beta-Si3N4, Ir incorporated on the Si sublattice, charge -1, spin 1, about Cs symmetry, nucleus: Ir with 5 N at 1.94 to 2.51 Å, part of the defect and with the most spin
functional: r²SCAN on HSE06 geometries
remark: transition-metal guests' couplings missed their lab check; the ground state is unsure; the orbital term is left out, and may be large; the isotropic part lacks core polarization; in a test radical the isotropic part was over 25% off the all-electron value
axial ¹⁹³Ir hyperfine coupling b (A∥ = a + 2b): -20.1 MHz

Si3H8 adsorbed on Si-terminated PtSi(011) (axes b < a < c) carrying 5.1 preadsorbed F per nm², A = 1.58 nm²
functional: rev-vdW-DF2
remark: it may split as it lands
net Bader charge on the adsorbate: 0.17 e
work function change on adsorption: -0.49 eV
highest harmonic wavenumber of the adsorbate: 2188 cm-1

2nd TS of Sc-O scission in Sc2O3 wet etching (etchant HF, water solvent, cluster model ScCl2(H2O)-OSc(OH)2(H2O)), 3 further explicit waters, etchant at 1 mol/L, a path on which the metal first binds the new group; at this point: Sc-O breaks
functional: ωB97M-V/SMD//B3LYP-D4
Sc-O Wiberg bond order (bond to the leaving group): 0.06
intrinsic atomic orbital charge on the central Sc: 1.21 e
intrinsic atomic orbital charge on the leaving O: -0.84 e

gaseous GeMe3(CF3), name: trimethyl(trifluoromethyl)germane
functional: G0W0@ωB97X-D3(BJ)//ωB97X-D3(BJ)
binding energy of occupied level 1 (counted from the highest, with levels of like energy grouped): 11.2 eV
binding energy of occupied level 2 (counted from the highest, with levels of like energy grouped): 11.2 eV
binding energy of occupied level 3 (counted from the highest, with levels of like energy grouped): 14.3 eV
binding energy of occupied level 4 (counted from the highest, with levels of like energy grouped): 14.4 eV
binding energy of occupied level 5 (counted from the highest, with levels of like energy grouped): 14.6 eV
binding energy of occupied level 6 (counted from the highest, with levels of like energy grouped): 14.7 eV

ferroelectric orthorhombic HfO2, Si–Mg defect pair (Si_{Hf}–Mg_{Hf}), charge -1, spin 1/2, about C1 symmetry, nucleus: Hf with 7 O at 2.05 to 2.32 Å, 3.45 Å from the atom with the most spin
functional: HSE06
remark: this charge is never the stable one; the electron may be partly the host's own; the isotropic part lacks core polarization
isotropic ¹⁷⁷Hf hyperfine coupling a: -5.68 MHz
axial ¹⁷⁷Hf hyperfine coupling b (A∥ = a + 2b): 0.16 MHz

TiAl (P4/mmm), interstitial Br atom, at 1 bar Br2, assuming no compound formation
functional: r2SCAN
remark: not checked against measurements; run without spin, though r2SCAN would give the crystal moments
log10 of the solubility in Br atoms per host atom (100 °C): -58.7
log10 of the solubility in Br atoms per host atom (400 °C): -34.8
log10 of the solubility in Br atoms per host atom (800 °C): -23.7

gas-phase oxygen transfer NbCp(CO)3 + N2O → NbOCp(CO)3 + N2
functional: ωB97M-V//ωB97X-D3(BJ)
remark: this method missed its lab check on activation energies; a far lower saddle may exist
activation enthalpy at 298 K (from separated reactants, singlet path): -48.0 kJ/mol

acid dissociation [Cr(C3H3O4)(H2O)4]²⁺ ⇌ [Cr(C3H2O4)(H2O)4]⁺ + H⁺ in water, ligand, in any protonation state: malonate
functional: r²SCAN-D4/SMD//B3LYP-D4 with no outer waters and a literature proton hydration energy
remark: the same calculation in ωB97M-V/SMD missed its lab check; the method's mean absolute error on like measurements is 4.0 log units
pKa at 25 °C: -6.2

a-InGaZnO (In:Ga:Zn = 5:1:6), Zn atom (bonded to 4 O; 2.54 Å from the defect) at an O vacancy holding two H (charge +2; as one H on metal and a hydroxyl; the missing O was bonded to 2 In and 1 Ga; nearest metals Ga at 1.8 Å, In at 2.3 Å, In at 2.4 Å, Zn at 3.4 Å and Zn at 3.7 Å)
functional: HSE06 on r²SCAN geometries
remark: such values missed their lab check; a learned potential made the glass
quadrupole coupling C_Q of ⁶⁷Zn: -10.6 MHz

otherwise clean InAs(110) surface, reaction C2H5* + H* → C2H6(g) (recombinative desorption) at two top atoms that face each other across a trough (In-C2H5 and As-H), surface supercell of 1.57 nm²
functional: HSE06-D3(BJ)//r²SCAN+rVV10
remark: not checked against measurements
reaction energy (to the separated products): -0.76 eV
reaction energy (to the adsorbed products, before desorption): -1.09 eV
desorption energy of the gaseous product: 0.33 eV

bare monoclinic ZrO2(-111), Cl atom (bonded to Al, and to Zr of the surface; one of 2 alike) of intact adsorbed AlCl3, coverage 0.75 per nm²
functional: r²SCAN on r²SCAN+rVV10 geometries
remark: at best metastable, as a reacted form is lower
Bader charge of Cl (ground state): -0.78 e
Bader charge of Cl (with the core hole, counting its charge): 0.00 e
adsorbate's gain of Bader electrons with the core hole (which overstates the charge transfer): 0.16

the second transition state in the aqueous cleavage of the Ge-Si bond of Ge(SiH3)2(OH)-SiH3 (a cluster model of SiGe) by F⁻ with NH4⁺, 3 further explicit waters, etchant at 1 mol/L, its parts already together, direct path with no adduct; at this point: H transfer
functional: B3LYP-D4/C-PCM
Ge-Si distance (bond to the leaving group): 4.081 Å
magnitude of the imaginary frequency: 1081 cm-1

transition state for the gas-phase ligand-exchange reaction HfH2Cl2 + SiH4 → HfH3Cl + SiH3Cl, S = 0 pathway
functional: ωB97X-D3(BJ)
Hf-Cl distance (breaking bond): 2.57 Å
Hf-Cl Mayer bond order (breaking bond): 0.50
Si-H distance (breaking bond): 1.67 Å
Si-H Mayer bond order (breaking bond): 0.49
Hf-H distance (forming bond): 1.95 Å
Hf-H Mayer bond order (forming bond): 0.43

Si_2O≡Si dangling bond near the Si(001)/HfSiO4 interface, 0.7 Å into the Si from interface 1, the upper (001) face of Si against HfSiO4, total charge 0, reaction: Si-H → H in one of that atom's back bonds
functional: r²SCAN + transition-state theory with a kT/h prefactor
remark: one path at one site in one model; the same calculation in HSE06 missed its lab check
log10 of the zero-point-corrected forward rate per second (at 125 °C): -11.4
log10 of the zero-point-corrected forward rate per second (at 400 °C): -1.2

MgO, Be incorporated on the Mg sublattice, uncharged defect, beryllium relaxed away from the ideal site
functional: HSE06 (partly with r²SCAN force constants) + T-matrix
remark: not checked against measurements
lowest resonant phonon-scattering frequency (sharp or broad, from the scattering phase shifts): 14 THz

rutile SnO2, Au incorporated on the Sn sublattice, charge 0, spin 1/2, about C2h symmetry, nucleus: Sn with 6 O at 2.01 to 2.07 Å, 3.22 Å from the atom with the most spin, mean of 2 alike
functional: PBEsol on HSE06 geometries
remark: the isotropic part lacks core polarization
isotropic ¹¹⁹Sn hyperfine coupling a: 104 MHz
axial ¹¹⁹Sn hyperfine coupling b (A∥ = a + 2b): -8.16 MHz

(10-10) surface of AlN with one NH2 group bonded to each outermost aluminum and one hydrogen atom to each outermost nitrogen, band of the wag of NH2 bonded to Al and Hf (mixed with the bend of NH bonded to three Al; one mode per cell) at the reacting site after the step N-H* + N-Hf(NH2)3* → (N)2Hf(NH2)2* + NH3 (earlier: HfCl4 binds at N-H and loses Cl as HCl, then NH3 replaces the grafted group's Cl with NH2, releasing HCl (three times)), simulation cell of 0.9 nm²
functional: rev-vdW-DF2
remark: not checked against measurements; the product may have lower forms
infrared intensity (per cell, field normal to the surface): 0.1 km/mol

amorphous In-Ga-Zn oxide (In:Ga:Zn = 2:1:3), Zn atom (bonded to 4 O; 2.79 Å from the defect) at an O vacancy (charge 0; the missing O was bonded to 3 In and 1 Zn; nearest metals In at 1.9 Å, Zn at 2.3 Å, In at 2.4 Å, In at 2.5 Å and Zn at 2.8 Å)
functional: LAK on r²SCAN geometries
remark: such values missed their lab check; a learned potential made the glass; it may ionize in a larger cell
quadrupole coupling C_Q of ⁶⁷Zn: 21.5 MHz

reaction SiH2Cl2* → SiHCl2* + H* on Si-terminated TaSi2(10-12) precovered with 3.9 N(CH3)2 per nm², A = 1.53 nm²
functional: optB88-vdW//rev-vdW-DF2
remark: the same calculation in rev-vdW-DF2 missed its lab check on clean surfaces' barriers; an adsorbed state may be short-lived; it may split as it lands; the layer rearranges into a higher form than its reference, and a lower one may exist; getting through the layer probably has a higher barrier
activation barrier from the adsorbed reactant: 0.40 eV

one S atom on free-standing monolayer h-BN with a single B vacancy, at the transition state for passing through
functional: r²SCAN+rVV10
harmonic wavenumber of the guest with the sheet held still (highest mode): 578 cm-1
harmonic wavenumber of the guest with the sheet held still (2nd highest mode): 532 cm-1
harmonic wavenumber of the guest with the sheet held still (3rd highest mode, negative if imaginary): -424 cm-1

bare zinc-blende ZnS(110), surface S atom (bonded to H and 3 Zn; donating an H bond to Br; 0.2 Å below the adsorbate-free surface's top heavy atom) beside reacted HBr (split into Br (on Zn) and H (on S)), adsorbed at an areal density of 0.82/nm²
functional: PBEsol ΔSCF on r²SCAN+rVV10 geometries
remark: its lab check passed, but had no case like this; other products may be lower
core-level S 2p3/2 binding energy (from the vacuum level of the adsorbate-free surface, calibrated to one measured line): 168.09 eV
core-level S 2p3/2 binding-energy shift (relative to the substrate's own line): 0.92 eV

polar orthorhombic (Pca21) Hf0.5Zr0.5O2 with Ba on 3.12% of the cation sites and compensating vacancies on 1.56% of the O sites, clamped to the polar phase's (111) plane at 0% biaxial strain, in its own lowest orientation, one quasi-random Zr16Hf15BaO63 cell
functional: LDA
remark: not checked against measurements
shortest edge of the pseudocubic cell: 5.002 Å
middle edge of the pseudocubic cell: 5.036 Å
longest edge of the pseudocubic cell: 5.216 Å

Y monomer on Al(100)
functional: r²SCAN+rVV10
remark: this method missed its lab check on barriers
hopping diffusion barrier in the easiest direction: 0.453 eV
barrier for exchange with a surface atom: 0.392 eV

corundum (Al2O3), Ni incorporated on the Al sublattice, charge 0, spin 1/2, about C1 symmetry, nucleus: Ni with 6 O at 1.87 to 2.01 Å, part of the defect and with the most spin
functional: HSE06
net spin on the atom (in its Voronoi cell): 0.873 electrons
net d spin on the atom (in its PAW sphere): 0.865 electrons

NbSi2 (P6222), free-standing 0.79 nm thick (10-10) film, 11 atomic layers, both faces Si-terminated and cut 0.66 Å above the next Si layer, 300 K, current along [1-210]
functional: PBEsol + non-self-consistent spin-orbit coupling on rescaled r²SCAN geometries
remark: not checked against measurements
ballistic conductance per width (Fermi level shifted by -0.2 eV): 3.90 G₀/nm
ballistic conductance per width (Fermi level shifted by -0.1 eV): 2.67 G₀/nm
ballistic conductance per width (Fermi level shifted by +0.1 eV): 2.26 G₀/nm
ballistic conductance per width (Fermi level shifted by +0.2 eV): 2.37 G₀/nm

CH3 adsorbed on Al-terminated θ-CuAl2(001) precovered with 2.2 dmap per nm², 1.83 nm² cell, dmap: 1-dimethylamino-2-propoxide
functional: r²SCAN+rVV10//rev-vdW-DF2
remark: the same calculation in rev-vdW-DF2 missed its lab check on clean surfaces; the surface itself rearranges; the clean surface's cell may differ in width
change in adsorption energy from the clean surface (positive if weaker): 0.07 eV

antiparallel bilayer of Sb2Te3 sliding from AbCaB CbAcB to AbCaB AcBaC stacking, anion positions in capital letters, lowest atomic plane first
functional: optB86b-vdW
remark: the same calculation in r2SCAN+rVV10 missed its lab check; sensitive to the choice of valence shells
width of a shear domain wall (Frenkel-Kontorova model): 3.06 nm

YAG (Y3Al5O12), Pd incorporated on the Al sublattice, substitutional site 16a, coordination number 6 with O ligands, mean bond length at the site 1.92 Å
functional: HSE06
remark: less sure for a partly filled d or f shell; the host's gap may be too narrow
transition level above valence band (+1/0): 2.82 eV
transition level below conduction band (+1/0): 3.46 eV
transition level above valence band (0/-1): 3.34 eV
transition level below conduction band (0/-1): 2.94 eV
transition level above valence band (-1/-2): 5.18 eV
transition level below conduction band (-1/-2): 1.11 eV

equilibrium [Ta(C4H3O6)(OH)3]⁻(aq) + H2O ⇌ [Ta(C4H3O6)(OH)4]²⁻(aq) + H⁺(aq), ligand, in any protonation state: L-tartrate
functional: LC-ωPBE-D3(BJ)/SMD//B3LYP-D4 with no outer waters and a literature proton hydration energy
remark: the same calculation in ωB97M-V/SMD missed its lab check; the method's mean absolute error on like measurements is 4.1 log units
pKa at 25 °C: 11.2

F at a subsurface interstitial site of the CsCl-structured RuSi(110) surface terminated by both Ru and Si, 9.6 F/nm² adlayer (7 per cell), weakest-bound atom placed in its most stable position 2.15 to 4.3 Å beneath the surface, all others adsorbed
functional: rev-vdW-DF2
vibrational frequency of F in the fixed host (lowest of three modes): 261 cm⁻¹
vibrational frequency of F in the fixed host (middle of three modes): 284 cm⁻¹
vibrational frequency of F in the fixed host (highest of three modes): 558 cm⁻¹

Rh(acac)(CO)2* → Rh(acac)(CO)* + CO* on Rh(111)/C2H5 (5.1 C2H5 per nm²), 1.57 nm² cell, acac: acetylacetonate
functional: harmonic transition-state theory on RPBE//rev-vdW-DF2
remark: may be too fast, as any rise to the separated fragments isn't counted
log10 of the reaction probability per collision from the gas (300 °C, if the layer doesn't block it): -22.5

reaction Ir(C2H4)2(acac)* → Ir(C2H4)(acac)* + C2H4* on Ir(211) precovered with 4.4 Al per nm², 1.82 nm² cell, acac: acetylacetonate
functional: RPBE//rev-vdW-DF2
remark: an adsorbed state may be short-lived; DFT didn't follow the whole path
activation barrier from the adsorbed reactant: 0.66 eV